{"compound": "HfF4(100) with one added HfF4 unit", "system": "reaction Hf(acac)3* + F* + Sn(acac)2(g) → Hf(acac)4* + SnF(acac)(g) at the added Hf atom (originally bonded to 6 F), surface unit cell of 1.52 nm²", "method": "r2SCAN+rVV10", "remark": "not checked against measurements; a state may be metastable; crowded by its periodic images", "reaction energy of the ligand's uptake [eV]": 0.57}
{"compound": "(01-12) surface of α-AlF3 at its pentacoordinate site", "system": "reaction Al* + F* + Hacnac(g) → Al(acnac)* + HF(g) (acnac = 4-iminopent-2-en-2-olate) at a top Al atom (originally bonded to 5 F), surface unit cell of 1.92 nm²", "method": "ωB97M-V//r2SCAN+rVV10", "remark": "not checked against measurements", "reaction energy of the ligand's uptake [eV]": -1.13}
{"compound": "fluorinated w-ZnO(10-10) (11.9 F/nm²)", "system": "reaction Zn* + F* + CH4(g) → Zn(CH3)* + HF(g) at a top Zn atom (originally bonded to 4 F and 1 O), surface unit cell of 1.34 nm²", "method": "ωB97M-V//r2SCAN+rVV10", "remark": "not checked against measurements; the surface is metastable, as it has a lower form", "reaction energy of the ligand's uptake [eV]": 1.46}
{"compound": "(0001) surface of fluorinated α-Al2O3, 15.3 F atoms/nm²", "system": "reaction Al* + F* + Si(CH3)3(OCH3)(g) → Al(OCH3)* + SiF(CH3)3(g) at a top Al atom (originally bonded to 3 O and 3 F), surface unit cell of 1.37 nm²", "method": "ωB97M-V//r2SCAN+rVV10", "remark": "not checked against measurements", "reaction energy of the ligand's uptake [eV]": -0.44}
{"compound": "non-crystalline AlOF", "system": "reaction Al* + F* + Hhfac(g) → Al(hfac)* + HF(g) at a top Al atom (originally bonded to 4 F and 2 O), surface: rebuilt, cell area: 1.39 nm²", "method": "rev-vdW-DF2//r2SCAN+rVV10", "remark": "not checked against measurements; a state may be metastable; one site of one small amorphous model", "reaction energy of the ligand's uptake [eV]": -0.22}
{"compound": "bare amorphous HfO2", "system": "reaction Hf(tfac)* + Htfac(g) → Hf(tfac)2* + H* (on O) (tfac = trifluoroacetylacetonate) at a top Hf atom (originally bonded to 5 O), 1.19 nm² cell", "method": "rev-vdW-DF2//r2SCAN+rVV10", "remark": "not checked against measurements; a state may be metastable; crowded by its periodic images; one patch of a glass that a learned potential made", "reaction energy of the ligand's uptake [eV]": -1.39}
{"compound": "HfF4(100) with one added HfF4 unit", "system": "reaction Hf* + F* + CH4(g) → Hf(CH3)* + HF(g) at the added Hf atom (originally bonded to 6 F), 1.52 nm² cell", "method": "RPBE//r2SCAN+rVV10", "remark": "not checked against measurements", "reaction energy of the ligand's uptake [eV]": 2.36}
{"compound": "GaF3(01-12) slab at its fivefold-coordinated site", "system": "reaction Ga* + F* + SiCl4(g) → GaCl* + SiFCl3(g) at a top Ga atom (originally bonded to 5 F), surface unit cell of 2.01 nm²", "method": "rev-vdW-DF2//r2SCAN+rVV10", "remark": "not checked against measurements; a state may be metastable", "reaction energy of the ligand's uptake [eV]": -0.55}
{"compound": "bare Cu2O(111)", "system": "reaction Cu* + Htfac(g) → Cu(tfac)* + H* (on O) (tfac = trifluoroacetylacetonate) at a top Cu atom (originally bonded to 1 O), 1.24 nm² cell", "method": "RPBE//r2SCAN+rVV10", "remark": "not checked against measurements", "reaction energy of the ligand's uptake [eV]": 0.09}
{"compound": "MgCl2(10-14)", "system": "reaction Mg* + NH3(g) → Mg(NH3)* at a top Mg atom (originally bonded to 5 Cl), surface unit cell of 1.56 nm²", "method": "RPBE//r2SCAN+rVV10", "remark": "not checked against measurements", "reaction energy of the ligand's uptake [eV]": -0.73}
{"compound": "SnF4(001)", "system": "reaction Sn* + F* + HI(g) → SnI* + HF(g) at a top Sn atom (originally bonded to 6 F), 1.65 nm² cell", "method": "rev-vdW-DF2//r2SCAN+rVV10", "remark": "not checked against measurements", "reaction energy of the ligand's uptake [eV]": -0.69}
{"compound": "fluorinated monoclinic ZrO2(-111) surface at a F coverage of 18.0 nm⁻²", "system": "reaction ZrBr2* + F* + SiBr4(g) → ZrBr3* + SiFBr3(g) at a top Zr atom (originally bonded to already come out onto the surface, 6.4 Å from its site, and has 6 F), surface: rebuilt, cell area: 1.33 nm²", "method": "r2SCAN+rVV10", "remark": "not checked against measurements; a state may be metastable; the surface has many rebuilt forms, and lower ones may exist; the surface is metastable, as it has a lower form", "reaction energy of the ligand's uptake [eV]": -0.31}
{"compound": "adsorbate-free β-Ga2O3(010)", "system": "reaction GaCl3(py)* + pyridine(g) → GaCl3(py)2* (py = pyridine) at a top Ga atom (originally bonded to 3 O), surface unit cell of 1.37 nm²", "method": "RPBE//r2SCAN+rVV10", "remark": "not checked against measurements; a state may be metastable; crowded by its periodic images; the surface is metastable, as it has a lower form", "reaction energy of the ligand's uptake [eV]": 1.08}
{"compound": "ScF3(100) at its fivefold site", "system": "reaction Sc(CH3)2* + F* + Al(CH3)3(g) → Sc(CH3)3* + AlF(CH3)2(g) at a top Sc atom (originally bonded to 5 F), 1.62 nm² cell", "method": "RPBE//r2SCAN+rVV10", "remark": "not checked against measurements", "reaction energy of the ligand's uptake [eV]": 0.86}
{"compound": "bare bixbyite Y2O3(111) surface", "system": "reaction Y(acac)2* + Hacac(g) → Y(acac)3* + H* (on O) at a top Y atom (originally bonded to 5 O), surface unit cell of 1.94 nm²", "method": "r2SCAN+rVV10", "remark": "not checked against measurements; a state may be metastable", "reaction energy of the ligand's uptake [eV]": -2.16}
{"compound": "(100) face of β-ZrF4", "system": "reaction Zr* + THF(g) → Zr(THF)* at a top Zr atom (originally bonded to 6 F), surface unit cell of 1.54 nm²", "method": "RPBE//r2SCAN+rVV10", "remark": "not checked against measurements", "reaction energy of the ligand's uptake [eV]": -0.27}